Computed values

Q: What does transition-state theory with Eckart tunneling on ωB97M-V//ωB97X-D3(BJ) give for the protonolysis reaction Co(CH2CHCH2)(CO)3 + HN(CH3)2 → Co(N(CH3)2)(CO)3 + CH3CHCH2 in the gas phase (remark: this method missed its lab check on rates; needs a change of spin, so may be far slower)?
A: The triplet-channel log₁₀[k∞(100 °C)/(cm³ molecule⁻¹ s⁻¹)] is -29.9, the triplet-channel log₁₀[k∞(200 °C)/(cm³ molecule⁻¹ s⁻¹)] is -26.4, the triplet-channel log₁₀[k∞(300 °C)/(cm³ molecule⁻¹ s⁻¹)] is -24.1 and the triplet-channel log₁₀[k∞(400 °C)/(cm³ molecule⁻¹ s⁻¹)] is -22.3.

Task: estimate the transition-state theory with Eckart tunneling on CCSD(T)//ωB97X-D3(BJ) result for PtCl2(CO) + PH3 → PtH(PH2)Cl2(CO) (gas phase, oxidative addition) (remark: the same calculation in ωB97M-V missed its lab check on rates; in ωB97M-V at 300 °C it's limited by collisions, so only an upper bound; overstated, as the saddle lies below the reactants; may be far slower at low pressure; the pair may be trapped as a complex; its basis overbinds saddles with such heavy atoms, so the barrier is probably too low).
Answer: base-10 logarithm of the limiting high-pressure rate constant k∞ in cm³ molecule⁻¹ s⁻¹ at 100 °C -9.4, base-10 logarithm of the limiting high-pressure rate constant k∞ in cm³ molecule⁻¹ s⁻¹ at 200 °C -9.3, base-10 logarithm of the limiting high-pressure rate constant k∞ in cm³ molecule⁻¹ s⁻¹ at 300 °C -9.3 and base-10 logarithm of the limiting high-pressure rate constant k∞ in cm³ molecule⁻¹ s⁻¹ at 400 °C -9.3